Measurements on TiO2 (rutile, P42/mnm) find a density of 4.24 g/cm³ (specific gravity) and a cohesive energy of 458 kcal/mol. With r2SCAN+rVV10, we obtain for TiO$_{2}$ (titania) [P-31m] a density of 4.37 g cm⁻³ and an E$_{coh}$ per atom of 6.84 eV per atom.
With r2SCAN+rVV10, we obtain for CsAgBrCl [P4/nmm] a density of 4.47 g cm⁻³, a decomposition energy (negative if stable) of 16 meV atom⁻¹ and an E$_{coh}$ per atom of 3.06 eV per atom.
With r2SCAN+rVV10, we obtain for As$_{3}$Be$_{3}$K$_{2}$ [P-62m] a density of 2.75 g cm⁻³, a decomposition energy (negative if stable) of 164 meV atom⁻¹, an E$_{coh}$ per atom of 3.15 eV per atom and a density of states at the Fermi level of 0.47 per eV per atom.
With PBEsol, we obtain for Mg2PtCu [Fm-3m] a density of 8.39 g cm⁻³ and a density of states at the Fermi level of 0.32 per eV per atom.
With r2SCAN, we obtain for AuLiPSnSr [P4/nmm] a density of 6.69 g cm⁻³, a decomposition energy (negative if stable) of 14 meV atom⁻¹ and a density of states at the Fermi level of 0.19 per eV per atom.
Calculations on CuLi$_{2}$Si$_{2}$ [I4$_{1}$/amd] with PBEsol yield a density of 3.27 g cm⁻³ and a density of states at the Fermi level of 0.22 per eV per atom.
With PBEsol, we obtain for ordered Ba$_{0.5}$Sr$_{0.5}$Pt [Pmma] a density of 9.13 g cm⁻³ and a density of states at the Fermi level of 0.32 per eV per atom.
Experiment gives Nb (Im-3m) a density of 8.57 g/cm³ (at STP) and a cohesive energy of 173 kcal/mol, or 7.5 eV per atom (bcc, heat of sublimation). With r2SCAN, we obtain for Nb (niobium metal) a density of 8.56 g cm⁻³, an E$_{coh}$ per atom of 6.41 eV per atom and a density of states at the Fermi level of 1.447 per eV per atom.